First-principles data

orthorhombic Sc2O2ICl in Pmm2 by r2SCAN with spin-orbit coupling -> spin splitting at the top of the valence band with the r2SCAN meta-GGA 0.000 meV, Rashba spin-orbit coupling strength at the top of the valence band in r2SCAN 0.01 eV Å, r2SCAN spin splitting at the conduction band minimum 0.000 meV, αR (CBM, r2SCAN) 0.00 eV Å, r2SCAN VBM valley splitting 0.000 meV
LaRuH4 in Cmcm by r2SCAN+rVV10 -> volume per atom 10 A^3/atom